According to HSE06 + SOC, electrons in Y₂Zr₂O₇ in Fd3̄m, #227 has a highest power factor over relaxation time (300 K) of 3.4 ×10¹⁰ W/(m K² s), a highest power factor over relaxation time (600 K) of 8.8 ×10¹⁰ W/(m K² s) and a highest power factor over relaxation time (900 K) of 15 ×10¹⁰ W/(m K² s).
According to HSE06 + SOC, holes in Cd₃O₂Cl₂ in P2₁/c, #14 has a highest power factor over relaxation time (300 K) of 13 ×10¹⁰ W/(m K² s), a highest power factor over relaxation time (600 K) of 29 ×10¹⁰ W/(m K² s) and a highest power factor over relaxation time (900 K) of 40 ×10¹⁰ W/(m K² s).
According to r²SCAN + SOC, holes in Ag₂CdSiTe₂Se₂ in Fmm2, #42 (remark: The undoped crystal's own electrons and holes change the coefficient by 10 μV/K or more up to 10¹⁸ per cm³ at 600 K and up to 10¹⁹ at 900 K, and the second set's often at heavier doping and lower temperature too. Those values, of which some even have their sign reversed, hang on the gap, and on giving electrons and holes the same relaxation time. r2SCAN usually makes a gap too narrow. HSE06 gives these bands a gap of 0.91 eV) has a highest power factor over relaxation time (300 K) of 15 ×10¹⁰ W/(m K² s), a highest power factor over relaxation time (600 K) of 35 ×10¹⁰ W/(m K² s) and a highest power factor over relaxation time (900 K) of 48 ×10¹⁰ W/(m K² s).
According to r²SCAN + SOC, electrons in MgHg₃Se₄ in P4̄3m, #215 (remark: The undoped crystal's own electrons and holes change the coefficient by 10 μV/K or more up to 10¹⁸ per cm³ at 600 K and up to 10¹⁹ at 900 K, and the second set's often at heavier doping and lower temperature too. Those values hang on the gap, and on giving electrons and holes the same relaxation time. r2SCAN usually makes a gap too narrow. HSE06 gives these bands a gap of 0.65 eV) has a highest power factor over relaxation time (with a coefficient of at least 100 microvolt per K, 900 K) of 4.2 ×10¹⁰ W/(m K² s).